Calculated properties

formula, system, theory, remark, initial-state O 1s binding energy relative to the average for oxygen in the defect-free film [eV], "O 1s binding energy shift without final-state effects, relative to the same atom in the absence of the defect [eV]"
amorphous 4:2:3 indium-gallium-zinc oxide, "O atom (bonded to 2 In and 1 Zn; 3.72 Å from the defect) at an O vacancy holding two H (charge 0; as two H on metals; the missing O was bonded to 3 In; nearest metals In at 1.9 Å, In at 2.2 Å, In at 2.3 Å, Zn at 2.9 Å and Zn at 3.2 Å)", r²SCAN, not checked against measurements; a learned potential made the glass; with the core hole its sign may differ, -0.35, -0.02
Ga2O3 in the amorphous state, "O atom (bonded to 3 Ga; to 4 Ga without the defect; 3.26 Å from the defect) at an O vacancy (charge +2; the missing O was bonded to 3 Ga; nearest metals Ga at 2.2 Å, Ga at 2.4 Å, Ga at 2.7 Å, Ga at 3.4 Å and Ga at 3.5 Å)", r²SCAN, "not checked against measurements; a learned potential made the glass; without the cell's charged background, about 0.2 eV higher per unit of positive charge; with the core hole its sign may differ", -0.15, -0.10
amorphous 2:1:1 indium-gallium-zinc oxide, "O atom (bonded to 2 In and 1 Ga; 3.47 Å from the defect) at an O vacancy holding one H (charge -1; as H on metal; the missing O was bonded to 3 In and 1 Zn; nearest metals Zn at 1.9 Å, In at 2.2 Å, In at 2.2 Å, In at 2.8 Å and Zn at 3.5 Å)", r²SCAN, "not checked against measurements; a learned potential made the glass; it may ionize in a larger cell; metals trap two of the electrons, and in HSE06 such forms are almost never as stable as charge +1; without the cell's charged background, about 0.2 eV higher per unit of positive charge; with the core hole its sign may differ", -0.31, -0.18
InGaZnO4 in the amorphous state, "O atom (bonded to 2 In, 1 Ga and 1 Zn; 3.02 Å from the defect) at an O vacancy (charge 0; the missing O was bonded to 1 In, 1 Ga and 1 Zn; nearest metals Zn at 1.6 Å, Ga at 1.9 Å, In at 1.9 Å, Ga at 2.6 Å and Ga at 3.0 Å)", r²SCAN, not checked against measurements; a learned potential made the glass; with the core hole its sign may differ, -0.33, -0.01
amorphous 1:1:2 indium-gallium-zinc oxide, "O atom (bonded to 1 In and 3 Zn; 3.94 Å from the defect) at interstitial H (charge -1; as a hydroxyl; nearest metals Zn at 2.3 Å, In at 2.5 Å, In at 2.8 Å, Zn at 2.8 Å and Ga at 3.1 Å)", r²SCAN, "not checked against measurements; a learned potential made the glass; it may ionize in a larger cell; metals trap two of the electrons, and in HSE06 such forms are almost never as stable as charge +1; includes a lasting rearrangement of the glass; without the cell's charged background, about 0.2 eV higher per unit of positive charge; with the core hole its sign may differ", 0.67, 0.17
amorphous 1:1:4 indium-gallium-zinc oxide, "O atom (bonded to 1 In, 1 Ga and 2 Zn; 3.03 Å from the defect) at an O vacancy (charge +2; the missing O was bonded to 1 Ga and 3 Zn; nearest metals Zn at 2.2 Å, Zn at 2.4 Å, Ga at 2.4 Å, Zn at 2.6 Å and Ga at 3.1 Å)", r²SCAN, "not checked against measurements; a learned potential made the glass; without the cell's charged background, about 0.2 eV higher per unit of positive charge; with the core hole its sign may differ", 0.39, 0.28
amorphous 1:3:6 indium-gallium-zinc oxide, "O atom (bonded to 2 In and 2 Zn; 3.18 Å from the defect) at interstitial H (charge -1; as a hydroxyl; nearest metals Zn at 2.4 Å, Zn at 2.4 Å, Zn at 2.6 Å, Zn at 2.7 Å and In at 2.7 Å)", r²SCAN, "not checked against measurements; a learned potential made the glass; it may ionize in a larger cell; metals trap two of the electrons, and in HSE06 such forms are almost never as stable as charge +1; without the cell's charged background, about 0.2 eV higher per unit of positive charge; with the core hole its sign may differ", -0.21, -0.14
amorphous In-Ga-Zn oxide (In:Ga:Zn = 1:2:1), "O atom (bonded to 3 Ga; 2.68 Å from the defect) at an O vacancy (charge 0; the missing O was bonded to 2 Ga and 1 Zn; nearest metals Zn at 1.6 Å, Ga at 1.6 Å, Ga at 1.6 Å, Ga at 3.1 Å and Ga at 3.3 Å)", r²SCAN, not checked against measurements; a learned potential made the glass; with the core hole its sign may differ, -0.19, 0.03
amorphous 2:2:1 indium-gallium-zinc oxide, "O atom (bonded to 3 In and 1 Ga; 3.33 Å from the defect) at interstitial H (charge -1; as a hydroxyl; nearest metals Ga at 2.7 Å, Zn at 2.7 Å, In at 2.9 Å, In at 2.9 Å and In at 3.1 Å)", r²SCAN, "not checked against measurements; a learned potential made the glass; metals trap two of the electrons, and in HSE06 such forms are almost never as stable as charge +1; without the cell's charged background, about 0.2 eV higher per unit of positive charge; with the core hole its sign may differ", -0.29, -0.13
amorphous 10:1:1 indium-gallium-zinc oxide, "O atom (bonded to 3 In and 1 Zn; 3.19 Å from the defect) at an O vacancy (charge 0; the missing O was bonded to 3 In; nearest metals In at 2.0 Å, In at 2.1 Å, In at 2.3 Å, In at 2.9 Å and Zn at 3.2 Å)", r²SCAN, not checked against measurements; a learned potential made the glass; it may ionize in a larger cell; with the core hole its sign may differ, 0.31, 0.05
amorphous Ga-Zn-O with Ga:Zn = 2:1, "O atom (neighbours Ga at 1.84 Å (which has 4 O), Ga at 1.84 Å (3 O), Zn at 1.96 Å (4 O); 2.39 Å from the defect) at an O vacancy holding one H (charge -1; as H on metal; the missing O was bonded to 3 Ga; nearest metals Ga at 1.8 Å, Ga at 2.4 Å, Ga at 2.5 Å, Ga at 2.6 Å and Zn at 3.0 Å)", r²SCAN, "not checked against measurements; a learned potential made the glass; metals trap two of the electrons, and in HSE06 such forms are almost never as stable as charge +1; without the cell's charged background, about 0.2 eV higher per unit of positive charge; with the core hole its sign may differ", -0.46, -0.41
amorphous In-Ga-O with In:Ga = 2:1, "O atom (bonded to 4 In; to 3 In without the defect; 2.80 Å from the defect) at interstitial H (charge -1; as a hydroxyl; nearest metals Ga at 2.4 Å, In at 2.5 Å, Ga at 2.6 Å, In at 2.6 Å and In at 2.7 Å)", r²SCAN, "not checked against measurements; a learned potential made the glass; metals trap two of the electrons, and in HSE06 such forms are almost never as stable as charge +1; without the cell's charged background, about 0.2 eV higher per unit of positive charge; with the core hole its sign may differ", 0.66, 0.35